Simulation summary

* non-crystalline Hf-Ti-Ta-Zr-O (cation ratio Hf:Ti:Ta:Zr = 53:19:18:10): r2SCAN+rVV10 (remark: a learned potential made the glass) clamped-ion relative permittivity 4.62, εs 21.4
* non-crystalline germanium-antimony-sulfur (30 at.% Ge, 21 at.% Sb and 49 at.% S): r2SCAN+rVV10 (remark: a learned potential made the glass) clamped-ion relative permittivity 10.2, εs 22.8
* non-crystalline germanium-arsenic-selenium (9 at.% Ge, 39 at.% As and 52 at.% Se): r2SCAN+rVV10 (remark: a learned potential made the glass) clamped-ion relative permittivity 8.60, εs 11.7
* non-crystalline Ba-Hf-Ta-O (cation ratio Ba:Hf:Ta = 50:27:23): r2SCAN+rVV10 (remark: a learned potential made the glass) clamped-ion relative permittivity 3.55, εs 14.7
* non-crystalline Hf₂₃.₃Sc₉.₂Si₅.₆Al₂O₂₉.₉N₂₉.₉: r2SCAN+rVV10 (remark: a learned potential made the glass) clamped-ion relative permittivity 5.51, εs 23.8
* amorphous La41Zr30Ta29 oxide: r2SCAN+rVV10 (remark: a learned potential made the glass) clamped-ion relative permittivity 4.38, εs 24.3
* non-crystalline Ta-Ti-O (cation ratio Ta:Ti = 51:49): r2SCAN+rVV10 (remark: a learned potential made the glass) clamped-ion relative permittivity 4.83, εs 24.7
* amorphous Hf55Sc25Al20 oxynitride with 50% N: r2SCAN+rVV10 (remark: a learned potential made the glass) clamped-ion relative permittivity 5.39, εs 22.3
* non-crystalline germanium-silicon-arsenic-selenium (28 at.% Ge, 10 at.% Si, 10 at.% As and 52 at.% Se): r2SCAN+rVV10 (remark: a learned potential made the glass) clamped-ion relative permittivity 8.08, εs 12.7
* non-crystalline W/Si-doped In₂O₃ (13 cation % W and 8 cation % Si): r2SCAN+rVV10 (remark: a learned potential made the glass) clamped-ion relative permittivity 4.11, εs 13.9
* non-crystalline arsenic-selenium-sulfur (33 at.% As, 28 at.% Se and 39 at.% S): r2SCAN+rVV10 (remark: a learned potential made the glass) clamped-ion relative permittivity 6.28, εs 8.24
* non-crystalline Si-Ca-B-Al-O (cation ratio Si:Ca:B:Al = 51:22:14:13): r2SCAN+rVV10 (remark: a learned potential made the glass) clamped-ion relative permittivity 2.38, εs 6.09
* non-crystalline ITZO (In:Zn:Sn = 39:36:25): r2SCAN+rVV10 (remark: a learned potential made the glass) clamped-ion relative permittivity 4.45, εs 16.5
* non-crystalline Si₃₄.₇B₅.₂O₂₅.₈N₃₄.₃: r2SCAN+rVV10 (remark: a learned potential made the glass) clamped-ion relative permittivity 3.18, εs 6.18
* non-crystalline Ta-La-Nb-Ti-O (cation ratio Ta:La:Nb:Ti = 50:30:11:9): r2SCAN+rVV10 (remark: a learned potential made the glass) clamped-ion relative permittivity 4.36, εs 23.0
* non-crystalline As₂Se₃: r2SCAN+rVV10 (remark: a learned potential made the glass) clamped-ion relative permittivity 8.64, εs 12.3
* non-crystalline SiN₁.₂₂₂ (ρ = 3.016 g/cm³): r2SCAN+rVV10 (remark: a learned potential made the glass) clamped-ion relative permittivity 5.01, εs 9.96
* non-crystalline Zr₁₈.₁Hf₁₀.₈La₇.₂O₅₄.₃N₉.₆: r2SCAN+rVV10 (remark: a learned potential made the glass) clamped-ion relative permittivity 4.97, εs 23.8
* non-crystalline Ba-Si-Zr-La-O (cation ratio Ba:Si:Zr:La = 30:30:22:18): r2SCAN+rVV10 (remark: a learned potential made the glass) clamped-ion relative permittivity 3.35, εs 15.3
* non-crystalline Hf-Zr-Zn-O (cation ratio Hf:Zr:Zn = 67:25:8): r2SCAN+rVV10 (remark: a learned potential made the glass) clamped-ion relative permittivity 4.42, εs 21.8
* amorphous Si30Te50S20: r2SCAN+rVV10 (remark: a learned potential made the glass) clamped-ion relative permittivity 7.02, εs 9.85
* amorphous Ge7Se68S25: r2SCAN+rVV10 (remark: a learned potential made the glass) clamped-ion relative permittivity 6.38, εs 7.41
* amorphous Hf51Al34Ti15 oxide: r2SCAN+rVV10 (remark: a learned potential made the glass) clamped-ion relative permittivity 4.11, εs 18.3
* non-crystalline Hf-Sr-O (cation ratio Hf:Sr = 54:46): r2SCAN+rVV10 (remark: a learned potential made the glass) clamped-ion relative permittivity 3.61, εs 14.9
* non-crystalline Si₂₃.₇Ca₁₇.₁O₄₈.₅N₁₀.₇: r2SCAN+rVV10 (remark: a learned potential made the glass) clamped-ion relative permittivity 2.90, εs 8.99
* non-crystalline Si-Ca-Mg-O (cation ratio Si:Ca:Mg = 68:26:6): r2SCAN+rVV10 (remark: a learned potential made the glass) clamped-ion relative permittivity 2.43, εs 6.69
* non-crystalline Sn-Zn-Hf-O (cation ratio Sn:Zn:Hf = 62:24:14): r2SCAN+rVV10 (remark: a learned potential made the glass) clamped-ion relative permittivity 4.27, εs 16.4
* non-crystalline ITO (In:Sn = 60:40): r2SCAN+rVV10 (remark: a learned potential made the glass) clamped-ion relative permittivity 4.44, εs 16.1
* non-crystalline ITO (In:Sn = 72:28): r2SCAN+rVV10 (remark: a learned potential made the glass) clamped-ion relative permittivity 4.46, εs 14.6
* non-crystalline Si₂₄.₆B₈.₂Mg₆.₂O₄₇.₆N₁₃.₄: r2SCAN+rVV10 (remark: a learned potential made the glass) clamped-ion relative permittivity 2.63, εs 5.61
* non-crystalline Ta-Hf-Si-O (cation ratio Ta:Hf:Si = 48:40:12): r2SCAN+rVV10 (remark: a learned potential made the glass) clamped-ion relative permittivity 3.92, εs 15.1
* non-crystalline Ti-Si-Nb-O (cation ratio Ti:Si:Nb = 37:33:30): r2SCAN+rVV10 (remark: a learned potential made the glass) clamped-ion relative permittivity 3.82, εs 14.7